MgSi2O5 (space group Cmcm), (001) surface, 4.8 Å film
functional: DFT-HSE06
surface energy: 0.92 J/m²

Sr₂P (space group R-3m, No. 166), (11-20) surface plane, slab thickness = 11.1 Å
functional: vdW-DF3-opt1
remark: doubtful: it includes the strain energy of another functional's geometry
surface energy: 0.63 J/m²

Ti₆Ta₂Mo (space group P-3, No. 147), (0001) surface plane, slab thickness = 11.2 Å
functional: PET-OMat-S (machine-learned potential)
surface energy: 1.98 J/m²

WCo₃ (space group Pmmn, No. 59), (100) surface plane, slab thickness = 4.0 Å
functional: MACE-MPA-0 (machine-learned potential)
surface energy: 2.54 J/m²

CoTi2Ge2 (space group P4/mbm), (100) surface, 9.1 Å film
functional: DFT-HSE06
remark: doubtful: it includes the strain energy of another functional's geometry
surface energy: 1.94 J/m²

hexagonal LiIO₃, (10-10) surface plane, slab thickness = 18.7 Å
functional: vdW-DF-C09
remark: doubtful: it includes the strain energy of another functional's geometry
surface energy: 0.90 J/m²

CaV2O6 (space group C2/c), (001) surface, 11.1 Å film
functional: r²SCAN+D3(BJ)
surface energy: 0.73 J/m²

Sc6AgTe2 (space group P-62m), (10-10) surface, 13.5 Å film
functional: rev-vdW-DF2
remark: doubtful: it includes the strain energy of another functional's geometry
surface energy: 1.07 J/m²

WInO₄ (space group Cmmm, No. 65), (010) surface plane, slab thickness = 10.5 Å
functional: r²SCAN+rVV10
surface energy: 1.07 J/m²

BeCu₂I₄ (space group I-42m, No. 121), (101) surface plane, slab thickness = 10.5 Å
functional: DFT-PBEsol
surface energy: 0.14 J/m²

ordered Hf₀.₈Ti₀.₂C (space group I4/m, No. 87), (100) surface plane, slab thickness = 7.2 Å
functional: SG4
remark: doubtful: it includes the strain energy of another functional's geometry
surface energy: 2.73 J/m²

ScV₂Ga₄ (space group I4/mmm, No. 139), (101) surface plane, slab thickness = 16.0 Å
functional: r²SCAN+D3(BJ)-ATM
remark: doubtful: it includes the strain energy of another functional's geometry
surface energy: 1.89 J/m²

SrO (space group P6₃/mmc, No. 194), (10-11) surface plane, slab thickness = 9.0 Å
functional: rigid-ion Morse (force field)
surface energy: 0.86 J/m²

NbNi₂Al₅ (space group I4/mmm, No. 139), (100) surface plane, slab thickness = 5.9 Å
functional: DFT-r2SCAN
surface energy: 1.90 J/m²

HfRhSi (space group Pnma, No. 62), (010) surface plane, slab thickness = 7.8 Å
functional: DFT-r2SCAN
surface energy: 2.60 J/m²

HfPdAgAl (space group F-43m, No. 216), (110) surface plane, slab thickness = 13.6 Å
functional: DFT-PBEsol
surface energy: 1.58 J/m²